DFT results

GGA-PBE run on MgO₄Zn₃ (space group I4̄2m), zinc-site gallium (Ga_Zn) (site 2 of 2), 1 of 12 replaced finished: substitutional energy = -0.10 eV
DFT-LDA run on Al₂LaO₆Y (space group R32), aluminum-site cadmium (Cd_Al), 1 of 8 replaced (remark: doubtful: it includes the strain energy of another functional's geometry) finished: substitutional energy = 8.84 eV